N on O's site near the interface of amorphous HfO2 on amorphous InGaZn4O7 (1.7 Å into the amorphous HfO2 from interface 2, at a site bonded to 3 Hf) was studied in hybrid DFT (HSE06) (remark: one site in one model; one charge is only metastable; includes a wider rearrangement of the stack; not converged with the cell's size; this method missed its lab check; includes rebonding), where its ε<sub>vert</sub>(+3→+4) − E<sub>VBM</sub>(a-InGaZn<sub>4</sub>O<sub>7</sub>) equals 0.16 eV, its reorganization energy in the final charge state, q = +3 → +4 equals 3.03 eV and its ΔQ = (Σ m<sub>i</sub> ΔR_i²)^½ between charge states +4 and +3 equals 22.8 amu^½ Å.